DFT results

tetragonal SnSi4 [I-4m2, tetragonal], -2% equibiaxial strain in (001) / HSE06 / calculated minimum direct energy gap 0.902 eV
Ca4SbAsBr2 [I-4m2] / r2SCAN0 / calculated minimum direct energy gap 3.047 eV
triclinic strontium carbide (SrC2) [P-1, triclinic], constrained to the CaC2 lattice / HSE06@PBE / calculated minimum direct energy gap 3.025 eV
orthorhombic C2P2Te3 [Pnma, orthorhombic] / rVV10 / calculated minimum direct energy gap 0.518 eV
CdMg3Se4 [Pmm2] / HSE06 / calculated minimum direct energy gap 2.916 eV / median optical transition energy 6.952 eV
BaNiF6 [R-3m], +4.5% biaxial strain in the (0001) plane / TPSS / calculated minimum direct energy gap 1.820 eV
monoclinic HgMg2Zn2SeTe4 [Cm, monoclinic], -1% equibiaxial strain in (010) / HSE06 / calculated minimum direct energy gap 1.149 eV
rhombohedral MgLa2PbO6 [R-3, rhombohedral] / HSE06 / calculated minimum direct energy gap 4.386 eV / median optical transition energy 9.597 eV
HgO [P3221], -1% uniaxial strain along [11-20] / LDA / calculated minimum direct energy gap 1.407 eV
CSe2 [P42/mnm], at 3 GPa / HSEsol / calculated minimum direct energy gap 2.259 eV
C7H7N5O2S [P-1], at 3 GPa / HSE06+D3(BJ) / calculated minimum direct energy gap 4.648 eV
RuO4 [C2/c], +1% biaxial strain in the (001) plane / DD-r2SCANH / calculated minimum direct energy gap 4.816 eV
wurtzite magnesium telluride, -1.5% axial strain in the [11-20] direction / r2SCAN0 / calculated minimum direct energy gap 4.374 eV / energy relative to the unstrained structure 0.885 meV per atom / uniaxial stress (tension positive) -0.605 GPa; vs expt.: unstrained MgTe (β, wurtzite, P63mc): band gap = 3.49 eV (direct)
monoclinic Ag2CdSiSe3Te [Cm, monoclinic], under an applied pressure of 0.5 GPa / HSE06 / calculated minimum direct energy gap 1.298 eV / hole conductivity effective mass (directional harmonic mean) 0.811 mₑ
GeAsSe [Pnna], +2.25% biaxial strain in the (001) plane / CAM-B3LYP / calculated minimum direct energy gap 4.944 eV
Ge5Si2 [R3m] / LAK / calculated minimum direct energy gap 1.054 eV
monoclinic MgGaSiN3 [Cc, monoclinic], +2% equibiaxial strain in (001) / PBE0 / calculated minimum direct energy gap 5.473 eV
monoclinic PbSnBeSe3 [P2_1/m, monoclinic] / r2SCAN / calculated minimum direct energy gap 1.585 eV
tetragonal Be2Cd3SSe4 [I-4m2, tetragonal], +3% equibiaxial strain in (001) / B3PW91 / calculated minimum direct energy gap 2.362 eV
tetragonal Li2MoTe4 [I-42m, tetragonal] / TM / calculated minimum direct energy gap 0.703 eV
AuCl3 [P21/c], -1.5% uniaxial strain along [100] / evGW0@r2SCAN / calculated minimum direct energy gap 4.086 eV
monoclinic BaZrHf2O7 [C2, monoclinic] / DSH / calculated minimum direct energy gap 6.151 eV
SrPbW2S8 [I-4] / HSE06 / calculated minimum direct energy gap 1.939 eV
Cu2ZnSiS4 [Ama2] / r2SCAN / calculated minimum direct energy gap 1.540 eV; vs expt.: Cu2ZnSiS4 (wurtz-stannite, Pmn21): smallest direct gap = 3.32 eV (300 K)